DFT-r2SCAN gives Ag2CdS4Si (No. 31) a compression modulus of 61 GPa.
r2SCAN, quasi-harmonic to first order gives In2NTi2 (No. 166) an axial thermal expansivity (1/c)(dc/dT) at 300 K from the r2SCAN meta-GGA of 12.7 ppm/°C.